DFT results

ordered K0.75Na0.25H (space group Pm-3m, no. 221); DFT (PBEsol); calculated bandgap: 2.06 eV